Relaxed structures from a DFT study of one Mo atom on free-standing monolayer 1H-MoTe2 with one Te vacancy in the upper face

They can include metastable forms and reference structures, such as a clean host or a free molecule. Learned potentials proposed many of the starting structures, and made any amorphous part.

A slab (Mo22Te41, net moment 2 μB), relaxed in r2SCAN+rVV10:
63
Lattice="15.928 3.0653 0 -10.6187 12.2614 0 0 0 18" pbc="T T F"
Te -1.941 2.973 7.095
Te 12.27 3.003 7.093
Te 1.934 3.075 7.096
Te 10.472 6.052 7.149
Te -1.728 9.346 7.127
Te -6.89 12.156 7.054
Te 8.811 3.052 7.222
Te 3.562 6.147 7.22
Te 0.072 6.277 7.24
Te 8.897 9.189 7.247
Te 1.807 9.277 7.246
Te -3.471 12.258 7.215
Te 0.037 12.293 7.247
Te 3.574 12.305 7.167
Te 7.133 12.271 7.201
Te 5.329 3.037 7.28
Te -3.409 6.077 7.332
Te 7.053 6.149 7.261
Te -5.237 9.163 7.262
Te 5.326 9.232 7.293
Te 0.074 0.095 7.371
Mo 2.221 1.026 8.919
Mo 0.075 2.476 8.942
Mo 13.868 4 8.948
Mo 10.585 4.048 9.021
Mo 3.554 4.122 9.033
Mo 7.102 4.092 9.043
Mo -1.423 4.889 9.002
Mo 12.149 6.877 9.025
Mo -5.262 7.117 9.043
Mo 1.895 7.24 9.038
Mo -1.64 7.516 9.036
Mo -7.032 10.249 9.012
Mo -3.453 10.239 9.033
Mo 7.156 10.248 9.037
Mo -0.008 10.267 9.037
Mo 3.543 10.338 9.041
Mo -5.255 13.183 9.015
Mo -1.749 13.302 9.034
Mo 1.83 13.341 9.011
Mo 5.322 13.257 8.959
Mo 5.292 7.146 9.057
Mo 8.853 7.146 9.053
Te -3.394 6.052 10.729
Te 5.316 3.018 10.789
Te 8.83 3.049 10.849
Te 7.058 6.139 10.847
Te 0.068 6.239 10.807
Te -5.256 9.183 10.798
Te 8.894 9.204 10.848
Te 1.807 9.282 10.833
Te 5.327 9.251 10.804
Te -3.492 12.265 10.842
Te 0.055 12.308 10.811
Te 7.089 12.341 10.803
Te 3.607 12.393 10.848
Te -1.823 2.888 10.865
Te 1.848 2.916 10.872
Te 12.341 3.021 10.884
Te 10.503 6.037 10.922
Te 3.541 6.122 10.872
Te -1.729 9.349 10.946
Te -6.979 12.191 10.89

A slab (Mo22Te41), relaxed in r2SCAN+rVV10:
63
Lattice="15.928 3.0653 0 -10.6187 12.2614 0 0 0 18" pbc="T T F"
Te -1.526 2.951 6.226
Te 1.761 3.21 7.835
Te 8.754 2.959 7.925
Te 7.094 12.22 7.897
Te -7.146 12.277 7.926
Te 12.334 2.932 8.031
Te -3.393 6.081 7.959
Te 7.207 6.09 8.01
Te 0.092 6.205 8.029
Te 3.608 6.184 8.018
Te 8.977 9.101 8.005
Te -1.73 9.168 8.02
Te 1.823 9.218 7.991
Te -3.573 12.204 7.966
Te -0.053 12.223 8.016
Te 3.499 12.248 7.955
Te 5.277 3.04 8.059
Te -5.331 9.163 8.064
Te 5.393 9.198 8.055
Te 10.939 5.971 8.192
Mo -1.035 2.55 8.645
Mo 1.983 1.337 9.755
Te 15.582 3.226 9.776
Mo 7.127 4.042 9.803
Mo 3.49 4.143 9.808
Mo -5.208 7.052 9.807
Mo -1.719 7.145 9.84
Mo 5.423 7.115 9.804
Mo 8.978 7.077 9.822
Mo 1.857 7.247 9.837
Mo -3.507 10.215 9.791
Mo 0.043 10.204 9.811
Mo 3.552 10.249 9.808
Mo 7.228 10.238 9.793
Mo -7.22 10.254 9.774
Mo 5.337 12.908 9.801
Mo 1.729 13.138 9.844
Mo -5.339 13.168 9.782
Mo -1.855 13.242 9.811
Mo 10.416 3.742 9.853
Mo -3.27 4.273 9.905
Mo 0.288 4.286 9.886
Mo 12.893 4.749 9.971
Te 5.286 3.022 11.528
Te -5.35 9.19 11.507
Te 5.403 9.203 11.544
Te -1.505 3.169 11.642
Te 10.806 5.98 11.564
Te 7.184 6.086 11.603
Te 3.63 6.167 11.607
Te 8.958 9.123 11.598
Te -1.748 9.204 11.604
Te 1.83 9.246 11.642
Te -3.601 12.197 11.619
Te -0.079 12.202 11.623
Te -7.167 12.274 11.605
Te 8.701 2.94 11.719
Te -3.462 6.198 11.732
Te 0.097 6.29 11.705
Te 3.531 12.235 11.684
Te 7.117 12.227 11.679
Te 12.249 2.841 11.774
Te 1.878 3.145 11.756

A slab (Mo22Te41, net moment 2 μB), relaxed in r2SCAN+rVV10:
63
Lattice="15.928 3.0653 0 -10.6187 12.2614 0 0 0 18" pbc="T T F"
Te -0.111 12.209 6.984
Te 5.242 3.038 7.115
Te 8.85 3.07 7.115
Te -1.771 3.171 7.124
Te 3.518 6.115 7.127
Te 7.081 6.114 7.136
Te -1.782 9.177 7.133
Te 1.787 9.213 7.116
Te 7.168 12.208 7.12
Te -3.606 12.258 7.115
Te 1.632 2.969 7.2
Te 12.476 3.159 7.155
Te -0.007 6.132 7.174
Te -3.561 6.151 7.179
Te 10.653 6.165 7.164
Te -5.325 9.201 7.181
Te 5.359 9.186 7.165
Te 8.861 9.175 7.178
Te -7.244 12.193 7.178
Te 3.668 12.292 7.155
Mo 3.482 4.065 8.918
Mo 7.045 4.051 8.902
Mo 10.592 4.119 8.931
Mo 5.307 7.125 8.93
Mo 1.769 7.182 8.925
Mo -3.529 10.23 8.928
Mo -0.007 10.242 8.901
Mo 3.559 10.182 8.931
Mo 1.497 13.131 8.874
Mo -5.385 13.256 8.912
Mo -1.786 13.263 8.889
Mo 3.705 14.403 8.883
Mo 1.648 0.935 9
Mo -3.537 4.143 9.011
Mo -0.062 4.121 9.015
Mo 8.861 7.119 8.953
Mo -5.319 7.161 8.979
Mo -1.78 7.163 8.96
Mo -7.094 10.172 9.019
Mo 7.13 10.189 9.004
Mo 14.074 4.559 9.138
Mo 5.681 12.98 9.134
Te 1.746 3.031 10.738
Te 5.265 3.046 10.695
Te 8.82 3.048 10.692
Te 12.341 3.067 10.704
Te 3.521 6.109 10.713
Te 7.061 6.081 10.718
Te -1.758 9.221 10.724
Te 1.765 9.219 10.714
Te 5.31 9.155 10.74
Te 3.524 12.224 10.7
Te -3.577 12.285 10.698
Te 0.002 0.003 10.837
Te 10.615 6.119 10.764
Te -3.55 6.197 10.788
Te 0.023 6.2 10.759
Te 8.881 9.128 10.778
Te -5.254 9.214 10.767
Te -0.104 12.222 10.78
Te -7.126 12.268 10.753
Te -1.776 3.326 11.016
Te 7.295 12.121 11.013

A slab (Mo22Te41), relaxed in r2SCAN+rVV10:
63
Lattice="15.928 3.0653 0 -10.6187 12.2614 0 0 0 18" pbc="T T F"
Te 12.258 3.278 6.986
Te 7.22 12.214 7.016
Te 1.759 3.137 7.099
Te -1.756 3.16 7.084
Te -3.518 6.194 7.134
Te -1.867 9.185 7.058
Te 5.547 9.161 7.071
Te -7.078 12.252 7.104
Te 8.791 3.114 7.16
Te 7.085 6.141 7.186
Te 3.569 6.196 7.162
Te 1.811 9.227 7.244
Te 8.948 9.2 7.152
Te -3.525 12.277 7.165
Te 3.555 12.515 7.206
Te 5.251 3.05 7.312
Te -0.013 6.142 7.302
Te 10.654 6.218 7.31
Te -5.309 9.243 7.302
Te -0.017 12.323 7.275
Mo 2.182 1.307 8.998
Te 15.853 3.098 9
Mo -0.01 3.969 9
Mo 7.105 4.134 9
Mo 10.549 4.058 9
Mo 3.418 4.212 9
Mo -3.383 4.265 9
Mo 13.636 4.451 9
Mo -5.257 7.093 9
Mo 1.86 7.152 9
Mo 5.339 7.174 9
Mo 8.797 7.241 9
Mo -1.875 7.257 9
Mo -0.281 10.001 9
Mo 4.114 10.13 9
Mo -7.204 10.29 9
Mo -3.438 10.279 9
Mo 7.269 10.251 9
Mo 1.906 11.304 9
Mo 5.611 12.761 9
Mo -5.312 13.122 9
Mo -1.872 13.389 9
Mo 1.722 13.862 9
Te 5.251 3.05 10.688
Te -0.013 6.142 10.699
Te 10.654 6.218 10.69
Te -5.309 9.243 10.699
Te -0.017 12.323 10.725
Te 8.791 3.114 10.84
Te 7.085 6.141 10.814
Te 3.569 6.195 10.838
Te 1.811 9.226 10.756
Te 8.948 9.2 10.848
Te -3.525 12.277 10.835
Te 3.555 12.515 10.794
Te 1.759 3.136 10.9
Te -1.755 3.16 10.916
Te -3.518 6.194 10.866
Te -1.867 9.185 10.943
Te 5.547 9.161 10.929
Te -7.079 12.253 10.894
Te 12.258 3.278 11.014
Te 7.22 12.214 10.984
